Task: estimate the PBEsol result for AuInSn2 (space group P-3m1).
Answer: electronic density of states near the Fermi level (within about 0.2 eV) 0.352 states/eV per atom and mean Fermi velocity ⟨vF⟩ 9.372 10⁵ m/s

Q: What does WC give for MoAg6 (space group Fm-3m)?
A: The electronic density of states near the Fermi level (within about 0.2 eV) is 0.512 states/eV per atom, the near-EF spin polarization is -7.28 % and the highest spin magnetic moment among all atomic sites is 2.627 Bohr magnetons.

Task: estimate the PBE result for CrTi2HfN4 (space group Pmmm) ((001) plane strained biaxially by +2%).
Answer: electronic density of states near the Fermi level (within about 0.2 eV) 0.408 states/eV per atom, near-EF spin polarization -5.43 % and highest spin magnetic moment among all atomic sites 2.059 Bohr magnetons

Task: estimate the PBE result for Ca2CuBiO4 (space group P4/mmm).
Answer: electronic density of states near the Fermi level (within about 0.2 eV) 0.203 states/eV per atom

Q: What does r²SCAN give for Pd5RuGe3 (space group Amm2)?
A: The electronic density of states near the Fermi level (within about 0.2 eV) is 0.491 states/eV per atom.

Task: estimate the PBE result for SrZn2Si2 (space group P-3m1).
Answer: electronic density of states near the Fermi level (within about 0.2 eV) 0.591 states/eV per atom

Q: What does r²SCAN+rVV10 give for GaB3N3Sb (space group Pmm2)?
A: The electronic density of states near the Fermi level (within about 0.2 eV) is 0.125 states/eV per atom.

Q: What does SCAN give for ZrRuSi (space group P-62m) ([1-100], [11-20] shear strain component = +6.75%)?
A: The electronic density of states near the Fermi level (within about 0.2 eV) is 0.412 states/eV per atom.

Q: What does vdW-DF2 give for HfTiSSe3 (space group P3m1) (-0.75% uniaxial strain along [11-20])?
A: The electronic density of states near the Fermi level (within about 0.2 eV) is 0.136 states/eV per atom.

Task: estimate the PBE result for a nanosheet of ordered TiS1.5Se0.5 (in the Mo2S3Se lattice) (remark: doubtful).
Answer: electronic density of states near the Fermi level (within about 0.2 eV) 0.208 states/eV per atom

Q: What does PBE give for TiCoAg2Al2 (space group Amm2) (in the TiCoPt2Al2 lattice)?
A: The electronic density of states near the Fermi level (within about 0.2 eV) is 0.614 states/eV per atom.

Task: estimate the r²SCAN+D3(BJ) result for WZrS3Se (space group P3m1) ((0001) plane strained biaxially by -2.4%) (remark: doubtful).
Answer: electronic density of states near the Fermi level (within about 0.2 eV) 0.184 states/eV per atom

Q: What does PBEsol give for ZrPtSi2 (space group Pmc21) (+1% strain applied along the [010] axis)?
A: The electronic density of states near the Fermi level (within about 0.2 eV) is 0.493 states/eV per atom, the E_strained − E_unstrained is 0.900 meV atom⁻¹ and the applied uniaxial stress (σ > 0 for tension) is 1.958 GPa.

Q: What does SCAN give for TaSTe (space group R3m)?
A: The electronic density of states near the Fermi level (within about 0.2 eV) is 0.936 states/eV per atom and the mean Fermi velocity ⟨vF⟩ is 2.185 10⁵ m/s.

Q: What does PBE give for barium iron niobate (space group P4/mmm) ((001) plane strained biaxially by -3%) (remark: not the ground state)?
A: The electronic density of states near the Fermi level (within about 0.2 eV) is 0.218 states/eV per atom, the near-EF spin polarization is -52.60 %, the highest spin magnetic moment among all atomic sites is 3.408 Bohr magnetons, the E_strained − E_unstrained is 24.60 meV atom⁻¹ and the mean in-plane stress σ∥ (positive = tensile) is -9.552 GPa.

Q: What does LDA give for Hf2ZrTiN4 (space group Cm) (+1.5% biaxial strain in the (001) plane)?
A: The electronic density of states near the Fermi level (within about 0.2 eV) is 0.364 states/eV per atom, the E_strained − E_unstrained is 8.443 meV atom⁻¹ and the mean in-plane stress σ∥ (positive = tensile) is 8.386 GPa.

Q: What does LDA give for BC8 germanium (pressure: 2.5 GPa)?
A: The electronic density of states near the Fermi level (within about 0.2 eV) is 0.181 states/eV per atom and the enthalpy relative to the R-3 phase is 1.720 meV atom⁻¹.

Task: estimate the LDA result for Pb3Si5 (space group P3m1) (+4.5% shear strain between [11-20] and [1-100]).
Answer: electronic density of states near the Fermi level (within about 0.2 eV) 0.270 states/eV per atom, E_strained − E_unstrained 4.168 meV atom⁻¹ and τ_shear 1.245 GPa

Q: What does PBEsol give for Ti3Nb2N5 (space group R-3m)?
A: The electronic density of states near the Fermi level (within about 0.2 eV) is 0.388 states/eV per atom.

Q: What does revTPSS give for C11b molybdenum digermanide ((001) plane strained biaxially by +0.5%)?
A: The electronic density of states near the Fermi level (within about 0.2 eV) is 0.201 states/eV per atom and the mean Fermi velocity ⟨vF⟩ is 3.988 10⁵ m/s.

Q: What does revPBE give for CoPtPd2Si4 (space group Pm)?
A: The electronic density of states near the Fermi level (within about 0.2 eV) is 0.267 states/eV per atom.

Task: estimate the PBE result for LuAuSn (space group F-43m) (-0.8% strain applied along the [001] axis).
Answer: electronic density of states near the Fermi level (within about 0.2 eV) 0.078 states/eV per atom, E_strained − E_unstrained 0.450 meV atom⁻¹ and applied uniaxial stress (σ > 0 for tension) -0.735 GPa

Task: estimate the PBEsol result for Mn2PtNi5 (space group Pmmm) (on the lattice of Mn2CoNi5).
Answer: electronic density of states near the Fermi level (within about 0.2 eV) 1.115 states/eV per atom, near-EF spin polarization 19.00 % and highest spin magnetic moment among all atomic sites 2.958 Bohr magnetons

Task: estimate the PBEsol result for Ba2VCrO6 (space group P4/mmm).
Answer: electronic density of states near the Fermi level (within about 0.2 eV) 0.442 states/eV per atom, near-EF spin polarization 38.06 % and highest spin magnetic moment among all atomic sites 2.044 Bohr magnetons